First-principles data

wurtzite AlN with Ca on 4.17% of the cation sites and Ge on 4.17% of the cation sites, stress-free, one quasi-random Al44Ca2Ge2N48 cell by r2SCAN+rVV10 => static dielectric constant in the c-plane, strain-clamped 8.04, static dielectric tensor component ε$_{33}$ at fixed strain 9.48
a-InGaZnO (In:Ga:Zn = 4:1:1), O atom (bonded to 3 In and 1 Zn; 2.56 Å from the defect) at interstitial H (charge -1; as a hydroxyl; nearest metals Ga at 2.3 Å, In at 2.4 Å, In at 2.6 Å, Zn at 2.7 Å and In at 2.7 Å) by HSE06 on r2SCAN geometries (remark: such values missed their lab check; a learned potential made the glass; metals trap two of the electrons, and in HSE06 such forms are almost never as stable as charge +1; the sign means little, as η is near 1) => ¹⁷O QCC (C_Q) -2.39 MHz
the 180° domain wall on (31-40) in wurtzite ZnS, an IDB* with a kink every 3½ cells, whose step moves those kinks, at +2% biaxial strain across the polar axis by r2SCAN+rVV10 (remark: not checked against measurements) => domain wall energy 160.7 mJ/m², domain-wall motion barrier per unit wall area 56.6 mJ/m², critical electric field for barrier-free rigid-wall translation at 0 K 20 MV/cm, polarization change from one side of the DW to the other 122.0 μC/cm2
amorphous InGaZnO4 (cooled at 3 K/ps), In atom (bonded to 5 O; 2.61 Å from the defect) at interstitial H (charge +1; as a hydroxyl; nearest metals Zn at 2.5 Å, In at 2.6 Å, Ga at 2.9 Å, Zn at 2.9 Å and Zn at 3.1 Å) by r2SCAN (remark: such values missed their lab check, which had only other elements; a learned potential made the glass; includes a lasting rearrangement of the glass) => ¹¹⁵In quadrupolar coupling constant C_Q -242 MHz, electric field gradient asymmetry parameter 0.48